When an O atom (bonded to 1 In and 2 Ga; 2.98 Å from the defect) at an O vacancy (charge +2; the missing O was bonded to 1 In and 3 Ga; nearest metals In at 2.0 Å, Ga at 2.3 Å, Ga at 2.5 Å, Ga at 2.6 Å and Ga at 2.9 Å) in amorphous In-Ga-O with In:Ga = 1:1 is calculated with r2SCAN meta-GGA (remark: not checked against measurements; a learned potential made the glass; without the cell's charged background, about 0.2 eV higher per unit of positive charge; with the core hole its sign may differ), the initial-state O 1s binding-energy shift (relative to its element's mean in the defect-free film) is 0.66 eV and the initial-state O 1s binding-energy shift (relative to the same atom without the defect) is 0.35 eV. We ran r2SCAN meta-GGA on an O atom (bonded to 2 In, 1 Ga and 1 Zn; 2.87 Å from the defect) at an O vacancy holding one H (charge +1; as H on metal; the missing O was bonded to 2 In and 2 Zn; nearest metals In at 1.9 Å, In at 2.4 Å, Zn at 2.8 Å, Zn at 2.8 Å and Zn at 3.0 Å) in melt-quenched amorphous InGaZnO4 (quench rate 270 K/ps) (remark: not checked against measurements; a learned potential made the glass; without the cell's charged background, about 0.2 eV higher per unit of positive charge; with the core hole its sign may differ) and found that its initial-state O 1s binding-energy shift (relative to its element's mean in the defect-free film) is 0.11 eV and its initial-state O 1s binding-energy shift (relative to the same atom without the defect) is 0.35 eV. When an O atom (bonded to 1 In and 2 Ga; 3.90 Å from the defect) at interstitial H (charge -1; as a hydroxyl; nearest metals Ga at 2.5 Å, In at 2.6 Å, Ga at 2.7 Å, Ga at 3.0 Å and Ga at 3.1 Å) in amorphous In-Ga-O with In:Ga = 1:5 is calculated with r2SCAN meta-GGA (remark: not checked against measurements; a learned potential made the glass; metals trap two of the electrons, and in HSE06 such forms are almost never as stable as charge +1; without the cell's charged background, about 0.2 eV higher per unit of positive charge; with the core hole its sign may differ), the initial-state O 1s binding-energy shift (relative to its element's mean in the defect-free film) is -0.33 eV and the initial-state O 1s binding-energy shift (relative to the same atom without the defect) is -0.25 eV. We ran r2SCAN meta-GGA on an O atom (bonded to 2 Ga and 1 Zn; 1.90 Å from the defect) at interstitial H (charge +1; as a hydroxyl; nearest metals Ga at 2.4 Å, Ga at 2.5 Å, Ga at 2.8 Å, Ga at 2.8 Å and In at 3.2 Å) in amorphous oxide with a metal composition of In:Ga:Zn = 2:3:1 (remark: not checked against measurements; a learned potential made the glass; without the cell's charged background, about 0.2 eV higher per unit of positive charge; with the core hole its sign may differ) and found that its initial-state O 1s binding-energy shift (relative to its element's mean in the defect-free film) is 0.03 eV and its initial-state O 1s binding-energy shift (relative to the same atom without the defect) is 0.39 eV. When an O atom (bonded to 1 In and 2 Ga; 3.49 Å from the defect) at an O vacancy (charge 0; the missing O was bonded to 1 In, 1 Ga and 1 Zn; nearest metals Ga at 1.5 Å, In at 1.9 Å, Zn at 2.5 Å, Ga at 3.4 Å and Zn at 3.5 Å) in amorphous oxide with a metal composition of In:Ga:Zn = 2:1:1 is calculated with r2SCAN meta-GGA (remark: not checked against measurements; a learned potential made the glass; with the core hole its sign may differ), the initial-state O 1s binding-energy shift (relative to its element's mean in the defect-free film) is 0.42 eV and the initial-state O 1s binding-energy shift (relative to the same atom without the defect) is 0.00 eV. We ran r2SCAN meta-GGA on an O atom (bonded to 1 In and 2 Ga; 2.54 Å from the defect) at an O vacancy holding two H (charge 0; as two H on metals; the missing O was bonded to 2 In, 1 Ga and 1 Zn; nearest metals In at 1.6 Å, Ga at 1.8 Å, Zn at 2.7 Å, In at 3.3 Å and Ga at 3.8 Å) in amorphous In-Ga-Zn oxide (In:Ga:Zn = 1:3:2) (remark: not checked against measurements; a learned potential made the glass; the structure isn't a minimum in HSE06; includes a lasting rearrangement of the glass; with the core hole its sign may differ) and found that its initial-state O 1s binding-energy shift (relative to its element's mean in the defect-free film) is -0.35 eV and its initial-state O 1s binding-energy shift (relative to the same atom without the defect) is -0.02 eV. When an O atom (bonded to 1 In, 1 Ga and 1 Zn; 3.10 Å from the defect) at an O vacancy (charge 0; the missing O was bonded to 1 Ga and 2 Zn; nearest metals Ga at 1.5 Å, Zn at 1.6 Å, Zn at 1.7 Å, Zn at 3.2 Å and Ga at 3.3 Å) in amorphous In-Ga-Zn oxide (In:Ga:Zn = 1:1:2) is calculated with r2SCAN meta-GGA (remark: not checked against measurements; a learned potential made the glass; with the core hole its sign may differ), the initial-state O 1s binding-energy shift (relative to its element's mean in the defect-free film) is -0.39 eV and the initial-state O 1s binding-energy shift (relative to the same atom without the defect) is 0.09 eV. When an O atom (bonded to 1 In, 2 Ga and 1 Zn; 3.04 Å from the defect) at interstitial H (charge +1; as a hydroxyl; nearest metals Ga at 2.4 Å, Ga at 2.4 Å, Zn at 2.4 Å, Ga at 2.7 Å and Zn at 2.9 Å) in amorphous In-Ga-Zn oxide (In:Ga:Zn = 1:2:1) is calculated with r2SCAN meta-GGA (remark: not checked against measurements; a learned potential made the glass; without the cell's charged background, about 0.2 eV higher per unit of positive charge; with the core hole its sign may differ), the initial-state O 1s binding-energy shift (relative to its element's mean in the defect-free film) is 0.61 eV and the initial-state O 1s binding-energy shift (relative to the same atom without the defect) is 0.46 eV. We ran r2SCAN meta-GGA on an O atom (bonded to 3 Ga; 3.03 Å from the defect) at interstitial H (charge +1; as a hydroxyl; nearest metals Ga at 2.4 Å, Ga at 2.5 Å, Ga at 2.6 Å, Ga at 2.6 Å and Ga at 2.7 Å) in glassy Ga2O3 (remark: not checked against measurements; a learned potential made the glass; without the cell's charged background, about 0.2 eV higher per unit of positive charge; with the core hole its sign may differ) and found that its initial-state O 1s binding-energy shift (relative to its element's mean in the defect-free film) is 0.24 eV and its initial-state O 1s binding-energy shift (relative to the same atom without the defect) is 0.11 eV. We ran r2SCAN meta-GGA on an O atom (bonded to 4 In; 2.94 Å from the defect) at interstitial H (charge -1; as a hydroxyl; nearest metals In at 2.6 Å, In at 2.7 Å, In at 2.8 Å, In at 2.9 Å and In at 2.9 Å) in amorphous In-Zn-O with In:Zn = 5:1 (remark: not checked against measurements; a learned potential made the glass; it may ionize in a larger cell; metals trap two of the electrons, and in HSE06 such forms are almost never as stable as charge +1; includes a lasting rearrangement of the glass; without the cell's charged background, about 0.2 eV higher per unit of positive charge; with the core hole its sign may differ) and found that its initial-state O 1s binding-energy shift (relative to its element's mean in the defect-free film) is 0.32 eV and its initial-state O 1s binding-energy shift (relative to the same atom without the defect) is -0.37 eV. We ran r2SCAN meta-GGA on an O atom (bonded to 4 In; 3.90 Å from the defect) at interstitial H (charge +1; as a hydroxyl; nearest metals In at 2.5 Å, In at 2.6 Å, In at 2.8 Å, In at 2.9 Å and In at 2.9 Å) in amorphous oxide with a metal composition of In:Ga:Zn = 10:1:1 (remark: not checked against measurements; a learned potential made the glass; the structure isn't a minimum in HSE06; includes a lasting rearrangement of the glass; without the cell's charged background, about 0.2 eV higher per unit of positive charge; with the core hole its sign may differ) and found that its initial-state O 1s binding-energy shift (relative to its element's mean in the defect-free film) is 0.02 eV and its initial-state O 1s binding-energy shift (relative to the same atom without the defect) is -0.03 eV. We ran r2SCAN meta-GGA on an O atom (bonded to 2 Ga and 1 Zn; 2.45 Å from the defect) at interstitial H (charge -1; as a hydroxyl; nearest metals Ga at 2.4 Å, Ga at 2.4 Å, Ga at 2.5 Å, Ga at 2.5 Å and Ga at 2.6 Å) in amorphous Ga-Zn-O with Ga:Zn = 2:1 (remark: not checked against measurements; a learned potential made the glass; metals trap two of the electrons, and in HSE06 such forms are almost never as stable as charge +1; without the cell's charged background, about 0.2 eV higher per unit of positive charge; with the core hole its sign may differ) and found that its initial-state O 1s binding-energy shift (relative to its element's mean in the defect-free film) is 0.17 eV and its initial-state O 1s binding-energy shift (relative to the same atom without the defect) is 0.18 eV. We ran r2SCAN meta-GGA on an O atom (bonded to 3 In; 2.71 Å from the defect) at interstitial H (charge -1; as H on metal; nearest metals In at 1.8 Å, In at 2.2 Å, Ga at 2.6 Å, In at 2.8 Å and In at 3.4 Å) in amorphous oxide with a metal composition of In:Ga:Zn = 3:1:1 (remark: not checked against measurements; a learned potential made the glass; usually not the lowest form at this charge; includes a lasting rearrangement of the glass; without the cell's charged background, about 0.2 eV higher per unit of positive charge; with the core hole its sign may differ) and found that its initial-state O 1s binding-energy shift (relative to its element's mean in the defect-free film) is 0.00 eV and its initial-state O 1s binding-energy shift (relative to the same atom without the defect) is 0.27 eV. When an O atom (bonded to 2 In and 1 Zn; 3.04 Å from the defect) at an O vacancy holding one H (charge -1; as H on metal; the missing O was bonded to 2 Ga and 2 Zn; nearest metals Ga at 1.3 Å, Zn at 1.8 Å, Zn at 2.0 Å, Zn at 3.1 Å and Ga at 3.6 Å) in amorphous oxide with a metal composition of In:Ga:Zn = 1:3:6 is calculated with r2SCAN meta-GGA (remark: not checked against measurements; a learned potential made the glass; metals trap two of the electrons, and in HSE06 such forms are almost never as stable as charge +1; includes a lasting rearrangement of the glass; without the cell's charged background, about 0.2 eV higher per unit of positive charge; with the core hole its sign may differ), the initial-state O 1s binding-energy shift (relative to its element's mean in the defect-free film) is 0.34 eV and the initial-state O 1s binding-energy shift (relative to the same atom without the defect) is 0.10 eV. When an O atom (bonded to 2 In and 2 Zn; 3.81 Å from the defect) at interstitial H (charge +1; as a hydroxyl; nearest metals Zn at 2.4 Å, Zn at 2.6 Å, Zn at 2.6 Å, In at 2.7 Å and In at 2.8 Å) in amorphous In-Zn oxide (In:Zn = 1:2) is calculated with r2SCAN meta-GGA (remark: not checked against measurements; a learned potential made the glass; without the cell's charged background, about 0.2 eV higher per unit of positive charge; with the core hole its sign may differ), the initial-state O 1s binding-energy shift (relative to its element's mean in the defect-free film) is 0.55 eV and the initial-state O 1s binding-energy shift (relative to the same atom without the defect) is 0.12 eV. We ran r2SCAN meta-GGA on an O atom (bonded to 2 In and 2 Zn; 2.82 Å from the defect) at interstitial H (charge -1; as H on metal; nearest metals Zn at 1.7 Å, In at 2.0 Å, In at 2.8 Å, In at 3.0 Å and Zn at 3.1 Å) in amorphous oxide with a metal composition of In:Ga:Zn = 5:1:6 (remark: not checked against measurements; a learned potential made the glass; usually not the lowest form at this charge; without the cell's charged background, about 0.2 eV higher per unit of positive charge; with the core hole its sign may differ) and found that its initial-state O 1s binding-energy shift (relative to its element's mean in the defect-free film) is 0.24 eV and its initial-state O 1s binding-energy shift (relative to the same atom without the defect) is -0.04 eV. We ran r2SCAN meta-GGA on an O atom (bonded to 1 In, 1 Ga and 1 Zn; 3.51 Å from the defect) at interstitial H (charge +1; as a hydroxyl; nearest metals Ga at 2.4 Å, Ga at 2.7 Å, In at 2.8 Å, Ga at 3.1 Å and Ga at 3.4 Å) in amorphous oxide with a metal composition of In:Ga:Zn = 3:2:1 (remark: not checked against measurements; a learned potential made the glass; without the cell's charged background, about 0.2 eV higher per unit of positive charge; with the core hole its sign may differ) and found that its initial-state O 1s binding-energy shift (relative to its element's mean in the defect-free film) is -0.63 eV and its initial-state O 1s binding-energy shift (relative to the same atom without the defect) is 0.02 eV. We ran r2SCAN meta-GGA on an O atom (bonded to 1 In, 2 Ga and 1 Zn; to 2 Ga and 1 Zn without the defect; 3.84 Å from the defect) at an O vacancy (charge +2; the missing O was bonded to 2 In and 1 Zn; nearest metals In at 2.1 Å, In at 2.4 Å, Zn at 2.7 Å, Ga at 3.1 Å and Zn at 3.4 Å) in amorphous oxide with a metal composition of In:Ga:Zn = 2:1:2 (remark: not checked against measurements; a learned potential made the glass; without the cell's charged background, about 0.2 eV higher per unit of positive charge; with the core hole its sign may differ) and found that its initial-state O 1s binding-energy shift (relative to its element's mean in the defect-free film) is 0.52 eV and its initial-state O 1s binding-energy shift (relative to the same atom without the defect) is 0.34 eV. We ran r2SCAN meta-GGA on an O atom (neighbours Ga at 1.78 Å (which has 4 O), Ga at 1.83 Å (4 O), Zn at 2.00 Å (4 O)) in amorphous Ga-Zn-O with Ga:Zn = 1:5 (defect-free, quenched sample 1) (remark: not checked against measurements; a learned potential made the glass) and found that its initial-state O 1s binding-energy shift (relative to its element's mean in the defect-free film) is 0.18 eV. When an O atom (bonded to 3 Ga; 2.81 Å from the defect) at an O vacancy holding one H (charge +1; as H on metal; the missing O was bonded to 3 Ga; nearest metals Ga at 1.8 Å, Ga at 2.0 Å, Ga at 2.0 Å, Zn at 3.2 Å and Ga at 3.4 Å) in amorphous Ga-Zn-O with Ga:Zn = 5:1 is calculated with r2SCAN meta-GGA (remark: not checked against measurements; a learned potential made the glass; includes a lasting rearrangement of the glass; without the cell's charged background, about 0.2 eV higher per unit of positive charge; with the core hole its sign may differ), the initial-state O 1s binding-energy shift (relative to its element's mean in the defect-free film) is 0.18 eV and the initial-state O 1s binding-energy shift (relative to the same atom without the defect) is 0.39 eV. We ran r2SCAN meta-GGA on an O atom (neighbours Ga at 1.86 Å (which has 5 O), Ga at 1.93 Å (4 O), Ga at 1.99 Å (4 O), Zn at 2.38 Å (5 O); 2.2 Å from the defect) at an O vacancy holding one H (charge +1; as H on metal; the missing O was bonded to 3 Ga; nearest metals Ga at 1.8 Å, Ga at 2.0 Å, Ga at 2.2 Å, Ga at 3.1 Å and Zn at 3.1 Å) in amorphous oxide with a metal composition of In:Ga:Zn = 1:4:1 (remark: not checked against measurements; a learned potential made the glass; without the cell's charged background, about 0.2 eV higher per unit of positive charge; with the core hole its sign may differ) and found that its initial-state O 1s binding-energy shift (relative to its element's mean in the defect-free film) is 1.13 eV and its initial-state O 1s binding-energy shift (relative to the same atom without the defect) is 0.77 eV. We ran r2SCAN meta-GGA on an O atom (bonded to 3 In and 1 Zn; 3.07 Å from the defect) at an O vacancy holding one H (charge -1; as H on metal; the missing O was bonded to 3 In and 1 Ga; nearest metals In at 1.6 Å, In at 1.7 Å, In at 2.5 Å, In at 3.3 Å and In at 3.4 Å) in amorphous oxide with a metal composition of In:Ga:Zn = 4:1:1 (remark: not checked against measurements; a learned potential made the glass; it may ionize in a larger cell; metals trap two of the electrons, and in HSE06 such forms are almost never as stable as charge +1; without the cell's charged background, about 0.2 eV higher per unit of positive charge; with the core hole its sign may differ) and found that its initial-state O 1s binding-energy shift (relative to its element's mean in the defect-free film) is -0.26 eV and its initial-state O 1s binding-energy shift (relative to the same atom without the defect) is -0.22 eV. When an O atom (bonded to 1 In and 3 Zn; 2.71 Å from the defect) at interstitial H (charge -1; as H on metal; nearest metals Zn at 1.6 Å, Zn at 1.7 Å, In at 2.7 Å, Zn at 2.7 Å and In at 2.8 Å) in amorphous In-Zn-O with In:Zn = 1:3 is calculated with r2SCAN meta-GGA (remark: not checked against measurements; a learned potential made the glass; usually not the lowest form at this charge; without the cell's charged background, about 0.2 eV higher per unit of positive charge; with the core hole its sign may differ), the initial-state O 1s binding-energy shift (relative to its element's mean in the defect-free film) is 0.14 eV and the initial-state O 1s binding-energy shift (relative to the same atom without the defect) is -0.04 eV. When an O atom (bonded to 1 In and 3 Zn; 3.38 Å from the defect) at an O vacancy (charge 0; the missing O was bonded to 4 Zn; nearest metals Zn at 1.5 Å, Zn at 1.8 Å, Zn at 2.0 Å, Zn at 2.4 Å and Zn at 3.2 Å) in amorphous In-Zn-O with In:Zn = 1:5 is calculated with r2SCAN meta-GGA (remark: not checked against measurements; a learned potential made the glass; with the core hole its sign may differ), the initial-state O 1s binding-energy shift (relative to its element's mean in the defect-free film) is 0.14 eV and the initial-state O 1s binding-energy shift (relative to the same atom without the defect) is 0.16 eV. When an O atom (bonded to 4 In; to 3 In without the defect; 2.91 Å from the defect) at interstitial H (charge -1; as a hydroxyl; nearest metals In at 2.2 Å, In at 2.4 Å, In at 2.5 Å, In at 3.0 Å and In at 3.4 Å) in glassy In2O3 is calculated with r2SCAN meta-GGA (remark: not checked against measurements; a learned potential made the glass; it may ionize in a larger cell; metals trap two of the electrons, and in HSE06 such forms are almost never as stable as charge +1; without the cell's charged background, about 0.2 eV higher per unit of positive charge; with the core hole its sign may differ), the initial-state O 1s binding-energy shift (relative to its element's mean in the defect-free film) is 0.77 eV and the initial-state O 1s binding-energy shift (relative to the same atom without the defect) is -0.01 eV.